First-principles data

C22H24N4O8 [P-1] by r2SCAN+rVV10 shifted to the HSE06 gap → index of refraction at 589 nm for light polarized 45° from the c-axis 1.56, refractive index at 589 nm for light polarized at 36° to b 1.97, RI at 589 nm (vibration direction 50° from a) 2.07
La2YNpO8 [P2/m] by r2SCAN shifted to the HSE06 gap → index of refraction at 589 nm for light polarized 28° from the c-axis 2.52, index of refraction along b at a wavelength of 589 nm 2.68, RI at 589 nm (vibration direction 33° from a) 2.70
triclinic C₂₂H₂₈Cd₂Cl₂N₄O₆ [P1̄, no. 2] by r2SCAN+rVV10 shifted to the HSE06 gap → RI at 589 nm (vibration direction 26° from a) 1.54, index of refraction at 589 nm for light polarized 45° from the c-axis 1.76, refractive index at 589 nm for light polarized at 23° to b 1.85
monoclinic TlUCl₅ [C2/c, no. 15] by r2SCAN+U shifted to the HSE06 gap → index of refraction at 589 nm for light polarized 14° from the c-axis 1.76, index of refraction along b at a wavelength of 589 nm 1.82, RI at 589 nm (vibration direction 37° from a) 1.84